At the DFT (PBE) level, CdMgTe₃Zn (#156) (-0.5% biaxial strain parallel to (0001)) shows an effective mass of electrons of 0.10 m_0.

According to DFT (r2SCAN), LiNbO2 (P63/mmc) has an effective mass of electrons of 1.67 m_0.

At the DFT (r2SCAN) level, fluorite HfO₂ shows an effective mass of electrons of 0.86 m_0.

According to SCAN, Ba3HfZr2O9 (Amm2) (on the lattice of Ba3HfTi2O9) has an effective mass of electrons of 0.49 m_0.

At the optB86b-vdW level, Al4TeSeS2 (P3m1) shows an effective mass of electrons of 0.75 m_0.

According to DFT (PBEsol), O₈Pb₆Si (#186) (constrained to the Sn₆SiO₈ lattice) has an effective mass of electrons of 0.34 m_0.

At the DFT (PBE) level, HfO₆Sr₂Ti (#38) (remark: doubtful) shows an effective mass of electrons of 2.06 m_0.

According to PW91, a sheet of InSe has an effective mass of electrons of 0.18 m_0.

According to AM05, HfO₄Zr (#59) (+0.5% [100] uniaxial strain) has an effective mass of electrons of 0.85 m_0.

At the DFT (PBEsol) level, Si3GeN4SeO (P1) (+1.5% biaxial strain in the (100) plane, other dimensions held) shows an effective mass of electrons of 0.42 m_0.

At the DFT (PBEsol) level, HfO₆Sr₂Zr (#124) shows an effective mass of electrons of 0.67 m_0.

According to PW91, rock-salt PbSe (-1.6% biaxial strain parallel to (001)) (remark: doubtful: the gap is so narrow that the bands may be inverted) has an effective mass of electrons of 0.12 m_0. In the lab, unstrained PbSe (Fm-3m) shows an electron mass of 0.07 m_e (300 K).

According to DFT (PBE), CaHf₂O₆Sr (#225) (constrained to the SrCaTi₂O₆ lattice) has an effective mass of electrons of 0.45 m_0.

According to r2SCAN+D3(BJ), SSe₅ (#1) (-1% [001] uniaxial strain) has an effective mass of electrons of 0.27 m_0.

At the DFT (LDA) level, Br₃Cs₂F₃In₂ (#160) shows an effective mass of electrons of 0.59 m_0.

According to DFT (PBEsol), O₆Pb₂SnTi (#123) (remark: doubtful) has an effective mass of electrons of 0.71 m_0.

According to DFT (PBEsol), 27R-SiC (R3m) (-1% biaxial strain in the (0001) plane) has an effective mass of electrons of 0.39 m_0. In the lab, unstrained SiC (phase not stated) shows an electron mass of 0.6 m_e.

According to DFT (PBEsol), Ge3Si3N8 (C2) (-1% biaxial strain in the (100) plane) has an effective mass of electrons of 0.39 m_0.

At the DFT (PBE) level, GeSiO4 (F-43m) shows an effective mass of electrons of 0.48 m_0.

At the DFT (PBE) level, AlAs₃Ga₂ (#156) shows an effective mass of electrons of 0.04 m_0.

According to DFT (PBEsol), BBe₂F₂KO₃ (#155) (-0.8% [112̄0] uniaxial strain) has an effective mass of electrons of 0.58 m_0.

According to DFT (PBEsol), InN₄Sc₂Y (#47) (+2% biaxial strain parallel to (100)) has an effective mass of electrons of 0.27 m_0.

At the DFT (PBEsol) level, NaScF4 (P-6) (+1% biaxial strain in the (11-20) plane) (remark: doubtful) shows an effective mass of electrons of 6.70 m_0.

At the GLLB-SC level, a freestanding sheet of GaIn₅Se₆ (isotropic in-plane strain of +0.75%) shows an effective mass of electrons of 0.20 m_0.